a learned potential, on a structure that it relaxed and DFT didn't run on ScTaN₂ [P6₃/mmc], partner: Cu(111), face: (1 0 0) finished: ML force field W_adh for the interface with Cu(111) (MLFF-optimised structure, not re-optimised by DFT) = 1.73 J m-2